First-principles data

formula & case & theory & energy of a vacancy of Ag with the RPA's correction [eV] \\
\hline
rocksalt silver(I) fluoride & neutral V_Ag center & r2SCAN+rVV10 with the RPA's correction & 0.93 \\